Computed values

AlGa₂As₃ [Imm2, orthorhombic], carriers: electrons by HSE06 with spin-orbit coupling where it matters, over all directions -> effective mass of electrons 0.09 m_e
Ge₆AsTe₆Br₃ [R3m, rhombohedral], carriers: electrons by HSE06 with spin-orbit coupling where it matters, over all directions -> effective mass of electrons 0.56 m_e
ordered ZnSe₀.₈₇₅S₀.₁₂₅ [F4̄3m, cubic], carriers: both by HSE06 with spin-orbit coupling where it matters, over all directions -> effective mass of electrons 0.15 m_e